Calculations on a neutral vacancy on the tin sublattice in hexagonal ScPdSn (P-62c, #190) (36-atom cell) with hybrid DFT (HSE06) yield an average DOS within approximately ±0.4 eV of the Fermi level of 0.378 states/eV per atom.
With DFT (r2SCAN), we obtain for silver incorporated on the iridium sublattice in rhombohedral Sr4IrO6 (R-3c, #167) (1 in 4) (remark: doubtful) a substitutional energy of 2.51 eV.